Computed values

Rb2ZrCl2I4 (C2/m), +1.5% biaxial strain in the (001) plane | PET-OMAD-S (machine-learned potential) | ΔE vs. the undeformed cell: 1.273 meV atom⁻¹ | average in-plane stress (tensile positive): 0.350 GPa
V2W3C2N3 (#187) | OFR2 | E_form: -0.6 eV per atom
Cs2AgCl7 (#139), uniaxial strain ε = +2.4% along [001] | r²SCAN | average transverse strain: -0.175 %
K3NaC4N4 (Fmm2) | MS2 (remark: doubtful: it includes the strain energy of another functional's geometry) | excess enthalpy over a mechanical mixture of Pmmn NaCN and Pmmn KCN: 9.523 meV atom⁻¹
Rh3Zn (#123) | HSE06 | calculated band-gap energy: 0.0 eV
Ba2Cd2O2SeTe (#156), with the lattice vectors of Ba2Zn2O2SeTe | r²SCAN | minimum optical phonon frequency ω_min at the Γ point (imaginary modes negative): 46.09 1/cm | mean electronic dielectric constant ε∞: 5.331 | orientationally averaged refractive index in the long-wavelength limit: 2.309
HfNi6Ge (P-6m2) | r²SCAN | E_form: -0.3 eV per atom
TeSe2 (#5), uniaxial strain ε = -1.6% along [010] | r2SCAN+D3(BJ) | minimum optical phonon frequency ω_min at the Γ point (imaginary modes negative): 104.5 1/cm